wurtzite InP (P63mc), neutral P vacancy, 36-atom cell, P-rich / GGA-PBEsol / defect formation energy 2.38 eV
Zn2SSe (R3m), V(Zn)^0 (next to 3 S and 1 Se), 28-atom cell, from the pure elements / r²SCAN / defect formation energy 4.13 eV
2H-aluminum monophosphide, V(Al)^0, 36-atom cell, Al-rich / LDA (remark: doubtful: it includes the strain energy of another functional's geometry) / defect formation energy 5.36 eV
R8 germanium, V(Ge)^0 (site 1 of 2), 32-atom cell, from the pure elements / Tersoff (force field) / defect formation energy 3.45 eV